Computed values

OH-terminated amorphous SiO$_2$ (4.1 OH nm⁻²), band of the Si-O stretch of OH bonded to Si (mixed with the motion of the slab's own bonds; the lower in wavenumber of 2 such; one mode per cell) at the reacting site before the step O-H* + O-MoOCl3* → (O)2MoOCl2* + HCl (earlier: MoOCl4 binds at O-H and loses Cl as HCl), supercell cross-section 1.5 nm² by r2SCAN+rVV10 (remark: such values missed their lab check in r2SCAN+rVV10; one small patch, and a learned potential made the glass) => ω$_{harm}$ 929 cm-1, harmonic frequency with H replaced by D 922 cm-1
cubic Y$_2$O$_3$ (Ia-3, No. 206), Ge on the Y site paired with an O interstitial, charge +2, C1 symmetry, local vibrational mode: the only one found about its light atoms, mainly a stretch of O-O by r2SCAN (remark: its lab check passed, but had no case like this) => harmonic vibrational wavenumber 890 cm-1, harmonic vibrational frequency with ¹⁸O substituted for ¹⁶O at the defect O atom 867 cm-1, harmonic vibrational frequency with one ¹⁶O atom 1.43 Å from the defect's O replaced by ¹⁸O 866 cm-1
ZB GaAs, N on the As site paired with Si on the As site, charge -1, Cs symmetry, local vibrational mode: the 2nd highest of 6 by PBEsol at r2SCAN's lattice => harmonic wavenumber for a supercell of 64 lattice sites with single-k-point sampling 435 cm-1
OH/H-terminated Ge(100)-(2×1) (one of each per dimer, all OH on the same side of the dimer row), band of the rock of CH3 bonded to C (mixed with the rock of CH3 bonded to N; C-C stretch of CH3 bonded to C; the higher in wavenumber of 2 such; 4 modes per cell) at the reacting site after the step O-H* + Hf(NEtMe)4 → O-Hf(NEtMe)3* + HNEtMe, supercell cross-section 1.3 nm² by r2SCAN+rVV10 (remark: the product may have lower forms) => harmonic freq. (intensity-weighted avg.) 1082 cm-1
otherwise H-terminated Si(001)-2×1, band of the rock of CH3 bonded to Si (2 modes per cell) at the reacting site after the step SiH3CH3(g) → SiH3* + CH3* (at the two atoms of one dimer (bare Si and bare Ge)), supercell cross-section 2.4 nm² by PBEsol (remark: the product may have lower forms) => harmonic freq. (intensity-weighted avg.) 745 cm-1
β-Si$_3$N$_4$(0001) surface terminated with 6.0 NH$_2$ and 6.0 NH per nm², band of the C-C stretch of CH bonded to two C and Ru (mixed with the bend of CH bonded to two C and Ru; the higher in wavenumber of 2 such; one mode per cell) at the reacting site after the step Ru(chd)(CO)3 → Ru(chd)(CO)2* + CO (chd = 1,3-cyclohexadiene), supercell cross-section 1.5 nm² by rev-vdW-DF2 (remark: such values missed their lab check in r2SCAN+rVV10; the product may have lower forms) => ω$_{harm}$ 1424 cm-1
hexagonal La2O3 (P-3m1), Hf on La's site next to interstitial H, charge 0, at a 4-fold site of O, Cs symmetry, local vibrational mode: the 3rd highest of 5 by HSE06 at r2SCAN's lattice => harmonic wavenumber for a supercell of 70 lattice sites with single-k-point sampling 835 cm-1
OH-terminated amorphous InGaZnO$_4$ (6.9 OH nm⁻²), band of the Ga-O stretch of O bonded to Ga and Si (mixed with the symmetric Si-C stretch of CH3 bonded to Si; Si-O stretch of O bonded to Ga and Si; one mode per cell) at the reacting site before the step O-H* + O-SiMe2(NMe2)* → (O)2SiMe2* + HNMe2 (earlier: SiMe2(NMe2)2 binds at O-H and loses NMe2 as HNMe2), supercell cross-section 1.2 nm² by PBEsol (remark: such values missed their lab check in r2SCAN+rVV10; one small patch, and a learned potential made the glass) => ω$_{harm}$ 480 cm-1
hydroxylated monoclinic HfO2(-111), with 2.3 terminal OH and 2.3 bridging OH per nm², band of the bend of OH bonded to two Hf (the 2nd highest in wavenumber of 4 such; 2 modes per cell) at the reacting site after the step (O)2HfCl2* + H2O → (O)2HfCl(OH)* + HCl (earlier: HfCl4 binds at O-H and loses Cl as HCl, then the grafted group loses Cl as HCl to another O-H), 1.3 nm² cell by r2SCAN+rVV10 (remark: such values missed their lab check in r2SCAN+rVV10; the product may have lower forms) => harmonic freq. (intensity-weighted avg.) 928 cm-1, harmonic frequency with H replaced by D 674 cm-1
cubic Sc$_2$O$_3$ (Ia-3, No. 206), missing O atom paired with a H interstitial defect, charge -1, C1 symmetry, local vibrational mode: the 2nd highest of 3 by r2SCAN => harmonic vibrational wavenumber 1024 cm-1, harmonic wavenumber for a supercell of 80 lattice sites with single-k-point sampling 1042 cm-1, harmonic LVM frequency ω after D-for-H substitution at the defect 760 cm-1
θ-Al2O3 (C2/m), Si on Al's site next to interstitial H, charge 0, C1 symmetry, local vibrational mode: the highest of 3, mainly a stretch of Si-H by RPBE at r2SCAN's lattice => harmonic vibrational wavenumber 2192 cm-1
pristine Mo(110), band of the umbrella of CH3 bonded to N (2 modes per cell) at the reacting site before the step NMe2* → NMe* + CH3* (earlier: NMe2 is adsorbed alone), supercell cross-section 1.1 nm² by rev-vdW-DF2 (remark: such values missed their lab check in r2SCAN+rVV10) => harmonic freq. (intensity-weighted avg.) 1404 cm-1
bare Ru(0001), band of the Al-C stretch of CH3 bonded to Al (one mode per cell) at the reacting site before the step AlMe2* → AlMe* + Me* (earlier: AlMe3 monomer dissociates at its bond to Me), 1.0 nm² cell by PBEsol (remark: such values missed their lab check in r2SCAN+rVV10; one Me had left the Al atom beforehand, which the equation doesn't show; other bonds also changed, which the equation doesn't show) => ω$_{harm}$ 646 cm-1
pristine Ir(111), band of the up-and-down vibration of H bonded to three Ir (one mode per cell) at the reacting site after the step SiHMe3 → SiMe3* + H*, supercell cross-section 1.0 nm² by rev-vdW-DF2 (remark: such values missed their lab check in r2SCAN+rVV10; the product may have lower forms) => ω$_{harm}$ 1156 cm-1
wurtzite GaN (P6$_3$mc, No. 186), Mn on the Ga site paired with Si on the Ga site, charge 0, Cs symmetry, local vibrational mode: the 3rd highest of 8, mainly a stretch of N-Si by PBEsol at r2SCAN's lattice (remark: may lie within the host's longitudinal optical band) => harmonic vibrational wavenumber 745 cm-1
3C-SiC (F-43m), Al on Si's site next to B on Si's site, 3C polytype, charge -1, Cs symmetry, local vibrational mode: the 2nd highest of 2, mainly a stretch of C-B, in a phonon gap by PBEsol at r2SCAN's lattice (remark: its lab check passed, but had no case like this) => harmonic vibrational wavenumber 681 cm-1